Q: What does LDA give for Hf4Zr2CO2 (C2/m, no. 12) (remark: doubtful: it includes the strain energy of another functional's geometry)?
A: The formation energy referenced to the P-31m phases of Zr6CO2 and Hf6CO2 is -1.535 meV per atom.